First-principles data

Formula	Space group	Functional	Result
ZrNbC2	R-3m	PBE	ρ_calc 7.15 g/cc; energy relative to competing phases -10 meV atom⁻¹; atomization energy per atom 7.95 eV/atom; DOS(E_F) 0.32 per eV per atom
Mn3AuN	Pm-3m	r²SCAN	volume per atom 13.0 Å^3/atom
Li2PdCl4	C2/m	r2SCAN+rVV10	ΔH_f -1.49 eV/atom
SrZr2SnS6	Pmc21	r²SCAN	ρ_calc 4.04 g/cc; energy relative to competing phases 13 meV atom⁻¹; atomization energy per atom 5.09 eV/atom
CrCl	P2/c	r2SCAN+U	ΔH_f -0.70 eV/atom
Li2Ni3TiO6	Fmmm	r2SCAN+U	ρ_calc 5.13 g/cc; energy relative to competing phases 28 meV atom⁻¹
Ag2Cd(CN)4	C2/m	r2SCAN, on the structure from r2SCAN	high-frequency dielectric constant calculated with r2SCAN 3.16
MgBe4TeSe4	P21	HSEsol	calculated direct gap E_g^dir 3.99 eV; calculated band gap with SOC 3.53 eV; energy relative to competing phases 61 meV atom⁻¹
LiClO4	Cmcm	r²SCAN	ε_s 8.7
CdPtF6	R-3	HSE06	calculated VBM–CBM gap 4.45 eV
CdFe2Se4	I-4	r2SCAN+rVV10	total magnetic moment per atom 0.00 μB per atom
Co2(PO4)F	C2/c	r2SCAN+U+rVV10	ρ_calc 4.52 g/cc; energy relative to competing phases 57 meV atom⁻¹
Eu2Be3SiP2	P3m1	r²SCAN	calculated VBM–CBM gap 0.00 eV
Fe3TiO6	P1	r2SCAN+U	ρ_calc 4.89 g/cc
Na2(OH)2·3H2O	P2	r2SCAN+rVV10	volume per atom 8.5 Å^3/atom
CoIn3	P42/mnm	PBE	total magnetic moment per atom 0.00 μB per atom